Calculated properties

- MgCdZn2Te4 in I-42m: derived from AMSET without the carriers' screening of phonons (r2SCAN's bands fitted to HSE06's, with spin-orbit coupling), and from the phonons' Boltzmann equation (r2SCAN) peak figure of merit with holes at 600 K for the lattice scaled from 300 K 0.207
- InGeTe3 in P-31m: derived from AMSET without the carriers' screening of phonons (r2SCAN's bands fitted to HSE06's, with spin-orbit coupling), and from the phonons' Boltzmann equation (r2SCAN+rVV10) peak figure of merit with holes at 600 K for the lattice scaled from 300 K 0.555
- AsGeSe in #52: derived from AMSET without the carriers' screening of phonons (r2SCAN's bands fitted to HSE06's, with spin-orbit coupling), and from the phonons' Boltzmann equation (r2SCAN+rVV10) peak figure of merit with holes at 600 K for the lattice scaled from 300 K 0.259
- K<sub>2</sub>PtSe<sub>2</sub> in #71: derived from AMSET without the carriers' screening of phonons (r2SCAN's bands fitted to HSE06's, with spin-orbit coupling), and from the phonons' Boltzmann equation (r2SCAN+rVV10) peak figure of merit with holes at 600 K for the lattice scaled from 300 K 0.374
- aluminum tantalate in #12: derived from AMSET without the carriers' screening of phonons (r2SCAN's bands fitted to HSE06's, with spin-orbit coupling), and from the phonons' Boltzmann equation (r2SCAN) peak figure of merit with holes at 600 K for the lattice scaled from 300 K 0.0192
- HgLi<sub>2</sub>SiTe<sub>4</sub> in #121: derived from AMSET without the carriers' screening of phonons (r2SCAN's bands fitted to HSE06's, with spin-orbit coupling), and from the phonons' Boltzmann equation (r2SCAN+rVV10) peak figure of merit with holes at 600 K for the lattice scaled from 300 K 0.471
- Cu<sub>2</sub>GaInS<sub>3</sub>Te in #1: derived from AMSET without the carriers' screening of phonons (r2SCAN's bands fitted to HSE06's, with spin-orbit coupling), and from the phonons' Boltzmann equation (r2SCAN) peak figure of merit with holes at 600 K for the lattice scaled from 300 K 0.341
- HgTe<sub>3</sub>Zn<sub>2</sub> in #9: derived from AMSET without the carriers' screening of phonons (r2SCAN's bands fitted to HSE06's, with spin-orbit coupling), and from the phonons' Boltzmann equation (r2SCAN) peak figure of merit with holes at 600 K for the lattice scaled from 300 K 0.595
- S<sub>2</sub>Sb in #4: derived from AMSET without the carriers' screening of phonons (r2SCAN's bands fitted to HSE06's, with spin-orbit coupling), and from the phonons' Boltzmann equation (r2SCAN+rVV10) peak figure of merit with holes at 600 K for the lattice scaled from 300 K 0.325
- HgMg<sub>2</sub>Se<sub>5</sub>Zn<sub>2</sub> in #36, temperature: 300: derived from AMSET without the carriers' screening of phonons (r2SCAN's bands fitted to HSE06's, with spin-orbit coupling), and from the phonons' Boltzmann equation (r2SCAN+rVV10) peak figure of merit with holes at 600 K for the lattice scaled from 300 K 0.301
- Lu<sub>2</sub>SSe<sub>2</sub> in #71: derived from AMSET without the carriers' screening of phonons (r2SCAN's bands fitted to HSE06's, with spin-orbit coupling), and from the phonons' Boltzmann equation (r2SCAN+rVV10) peak figure of merit with holes at 600 K for the lattice scaled from 300 K 0.055
- Al2SiSe in I-42d: derived from AMSET without the carriers' screening of phonons (r2SCAN's bands fitted to HSE06's, with spin-orbit coupling), and from the phonons' Boltzmann equation (r2SCAN) peak figure of merit with holes at 600 K for the lattice scaled from 300 K 0.247
- chalcopyrite silver gallium sulfide in #122: derived from AMSET without the carriers' screening of phonons (r2SCAN's bands fitted to HSE06's, with spin-orbit coupling), and from the phonons' Boltzmann equation (r2SCAN) peak figure of merit with holes at 600 K for the lattice scaled from 300 K 0.75
- BeP<sub>2</sub>Sn in #122, temperature: 300: derived from AMSET without the carriers' screening of phonons (r2SCAN's bands fitted to HSE06's, with spin-orbit coupling), and from the phonons' Boltzmann equation (r2SCAN+rVV10) peak figure of merit with holes at 600 K for the lattice scaled from 300 K 0.129
- chalcopyrite CuBSe2 in I-42d: derived from AMSET without the carriers' screening of phonons (r2SCAN's bands fitted to HSE06's, with spin-orbit coupling), and from the phonons' Boltzmann equation (r2SCAN) peak figure of merit with holes at 600 K for the lattice scaled from 300 K 0.253
- Al<sub>2</sub>Cu<sub>2</sub>S<sub>3</sub>Te in #5: derived from AMSET without the carriers' screening of phonons (r2SCAN's bands fitted to HSE06's, with spin-orbit coupling), and from the phonons' Boltzmann equation (r2SCAN) peak figure of merit with holes at 600 K for the lattice scaled from 300 K 0.298